DFT results

With r2SCAN+rVV10, we obtain for a bilayer of SnSSe (Se-Sn-S from the bottom) on GaSe in AbbA AbC stacking (sites lettered from the bottom, anions in capitals, strained to a common lattice) (remark: not checked against measurements) a ΔE relative to the AbbA BcA configuration of 68.93 meV per unit cell, a vertical separation between the closest atomic planes of neighboring layers of 3.900 Å and an electrostatic potential difference (vacuum above minus vacuum below) of -341.0 mV.